Formula & Space group & Method & Result & measured \\
\hline
In7Te & Fm-3m, #225 & vdW-DF-cx & ρ 7.12 g/cm3; decomposition energy ΔE_d (compound minus competing phases) 41 meV atom⁻¹; density of states at the Fermi level 0.39 per eV per atom & - \\
MnCo5Ga2 & I4/mmm & r²SCAN & ρ 8.75 g/cm3; decomposition energy ΔE_d (compound minus competing phases) 28 meV atom⁻¹; crystal binding energy relative to isolated atoms 4.19 eV/atom; density of states at the Fermi level 0.27 per eV per atom & - \\
HfMnGe & P-62m & r²SCAN & ρ 10.23 g/cm3; decomposition energy ΔE_d (compound minus competing phases) -129 meV atom⁻¹; crystal binding energy relative to isolated atoms 5.12 eV/atom; density of states at the Fermi level 0.39 per eV per atom & - \\
Ba3Ga4 & Immm & r²SCAN & ρ 5.01 g/cm3; decomposition energy ΔE_d (compound minus competing phases) 31 meV atom⁻¹; crystal binding energy relative to isolated atoms 2.99 eV/atom; density of states at the Fermi level 0.82 per eV per atom & - \\
inverse spinel magnesium indate & Imma, #74 & r²SCAN & ρ 6.02 g/cm3; decomposition energy ΔE_d (compound minus competing phases) 33 meV atom⁻¹; crystal binding energy relative to isolated atoms 4.69 eV/atom & - \\
caesium perbromate & I4_1/amd, #141 & r2SCAN+rVV10 & ρ 3.95 g/cm3; decomposition energy ΔE_d (compound minus competing phases) 244 meV atom⁻¹; crystal binding energy relative to isolated atoms 2.76 eV/atom & - \\
YMn4P2 & P4_2/mnm, #136 & r²SCAN & ρ 6.03 g/cm3; decomposition energy ΔE_d (compound minus competing phases) 19 meV atom⁻¹; crystal binding energy relative to isolated atoms 4.15 eV/atom; density of states at the Fermi level 0.63 per eV per atom & - \\
ordered Sb2Te1.5Se1.5 & Cm, #8 & r²SCAN & ρ 5.85 g/cm3; decomposition energy ΔE_d (compound minus competing phases) 7 meV atom⁻¹; crystal binding energy relative to isolated atoms 2.66 eV/atom & - \\
Ba4Nb2O9 & P321, #150 & r²SCAN & ρ 5.64 g/cm3; decomposition energy ΔE_d (compound minus competing phases) -29 meV atom⁻¹; crystal binding energy relative to isolated atoms 6.27 eV/atom & - \\
TiWP2 & P-6m2, #187 & r²SCAN & ρ 8.24 g/cm3; crystal binding energy relative to isolated atoms 5.72 eV/atom; density of states at the Fermi level 0.146 per eV per atom & - \\
ordered TiSb0.5P0.5 & P6_3/mmc, #194 & r²SCAN & ρ 5.72 g/cm3; decomposition energy ΔE_d (compound minus competing phases) -62 meV atom⁻¹; crystal binding energy relative to isolated atoms 4.84 eV/atom; density of states at the Fermi level 0.35 per eV per atom & - \\
MnP-type iron monoarsenide & - & r²SCAN & ρ 7.75 g/cm3; decomposition energy ΔE_d (compound minus competing phases) 0 meV atom⁻¹; crystal binding energy relative to isolated atoms 3.87 eV/atom; density of states at the Fermi level 0.07 per eV per atom & density = 7.83 g/cm³ \\
TiV3O9 & P21 & r2SCAN+U & ρ 3.61 g/cm3; decomposition energy ΔE_d (compound minus competing phases) 37 meV atom⁻¹ & - \\
LaMn3Cr4O12 & Im-3, #204 & r2SCAN+U & ρ 5.75 g/cm3; decomposition energy ΔE_d (compound minus competing phases) -13 meV atom⁻¹ & - \\
ThCr2Si2 & I4/mmm, #139 & r²SCAN & ρ 7.25 g/cm3; decomposition energy ΔE_d (compound minus competing phases) -164 meV atom⁻¹; crystal binding energy relative to isolated atoms 5.02 eV/atom; density of states at the Fermi level 0.33 per eV per atom & density = 7.53 g/cm³ (ThCr2Si2 type, X-ray density, X-ray diffraction) \\
Y3CuO & Cmcm, #63 & r²SCAN & ρ 5.64 g/cm3; decomposition energy ΔE_d (compound minus competing phases) 40 meV atom⁻¹; crystal binding energy relative to isolated atoms 5.17 eV/atom; density of states at the Fermi level 0.68 per eV per atom & - \\
NaCaNiH6 & F-43m, #216 & r²SCAN & ρ 2.54 g/cm3; decomposition energy ΔE_d (compound minus competing phases) 19 meV atom⁻¹; crystal binding energy relative to isolated atoms 2.80 eV/atom; density of states at the Fermi level 0.16 per eV per atom & - \\
Ti8Rh7Al15 & Imm2 & r²SCAN & ρ 5.58 g/cm3; decomposition energy ΔE_d (compound minus competing phases) -48 meV atom⁻¹; crystal binding energy relative to isolated atoms 5.15 eV/atom; density of states at the Fermi level 0.54 per eV per atom & - \\
Zn4MnTe4Se & I-4 & r2SCAN+rVV10 & ρ 5.48 g/cm3; decomposition energy ΔE_d (compound minus competing phases) 38 meV atom⁻¹; crystal binding energy relative to isolated atoms 2.87 eV/atom & - \\
Zr2Ta3Ge4 & Pnma & r²SCAN & ρ 10.78 g/cm3; decomposition energy ΔE_d (compound minus competing phases) -52 meV atom⁻¹; crystal binding energy relative to isolated atoms 6.32 eV/atom; density of states at the Fermi level 0.40 per eV per atom & - \\
SiSe & Pnma & rev-vdW-DF2 & ρ 4.13 g/cm3; decomposition energy ΔE_d (compound minus competing phases) 148 meV atom⁻¹; density of states at the Fermi level 0.03 per eV per atom & - \\
InVO4 & Cmcm & r2SCAN+rVV10 & ρ 4.77 g/cm3; decomposition energy ΔE_d (compound minus competing phases) -55 meV atom⁻¹; crystal binding energy relative to isolated atoms 5.48 eV/atom & InVO4 (phase not stated): density = 4.61 g/cm³ (crystalline phase) \\
Ra2CoNi4Ge4 & C2/m, #12 & r²SCAN & ρ 7.76 g/cm3; decomposition energy ΔE_d (compound minus competing phases) 47 meV atom⁻¹; crystal binding energy relative to isolated atoms 4.15 eV/atom; density of states at the Fermi level 0.53 per eV per atom & - \\
CaGeN & P4/nmm, #129 & r2SCAN+rVV10 & ρ 4.47 g/cm3; decomposition energy ΔE_d (compound minus competing phases) 22 meV atom⁻¹; crystal binding energy relative to isolated atoms 4.53 eV/atom; density of states at the Fermi level 0.17 per eV per atom & - \\